Calculated properties

hydroxylated m-HfO2(-111) (2.3 terminal OH/nm², 2.3 bridging OH/nm²), reaction [C4H9S]* + MoO2Cl2 → Cl* + [C4H9S]MoO2Cl* at a full inhibitor layer of butanethiol (bound by BuSH + OH* → C4H9S* + H2O; 3.8 per nm²), less one molecule per cell,, surface cell area 1.31 nm², p = 10 Pa; transition-state theory on HSE06-D3(BJ)//r2SCAN+rVV10 (remark: not checked against measurements; from a constrained structure, not a true saddle; in the adsorbed product the ligand only bridges to the surface; the product can fall back, so it assumes a further step that takes 1 s; the separated products may be too high; with estimated vibrations); log10 of the net rate per site in s⁻¹, ignoring competing reactions (250 °C): -2.2; log10 of the net rate per site in s⁻¹, ignoring competing reactions (400 °C): -1.7; log10 of the net rate per site in s⁻¹, ignoring competing reactions (550 °C): -2.0